Within r²SCAN, LiCu3S2 (space group P21) is found to have a volume of 18 Å³/atom.
LuOF (space group Pnma) was studied in HSE06, where its formation energy equals -3.9 eV/atom.
Mn7V2O10 (space group P-1) was studied in r2SCAN+U, where its volume equals 11 Å³/atom.
La2BrCl2 (space group C2/m) was studied in DD-r2SCANH with spin-orbit coupling, where its theoretical band gap equals 0.9 eV.
Within r2SCAN+D4, As2Te11Cl4 (space group C2) is found to have a density of 4.85 g/cm³ and an energy above competing phases of 38 meV/atom.
Within r2SCAN+rVV10, YSiTe3 (space group R-3) is found to have a theoretical band gap of 1.2 eV.
Within r²SCAN, URu2Si2 (space group I4/mmm) (spin polarisation off) is found to have a shear modulus of 96 GPa and a Young's modulus of 248 GPa.
Within r²SCAN, BaCo12B6 (space group R-3m) is found to have a largest atomic moment of 1.36 μB, a magnetisation of 0.61 T, a size of the spin polarisation at Fermi level of 9 % and a lead of parallel spins over the best other order of 39 meV per magnetic atom.